PET-OMat-S+D3(BJ) (machine-learned potential) run on In4BNP4 (R3m), -2.4% uniaxial strain along [0001] finished: volume = 20.3 Å³/atom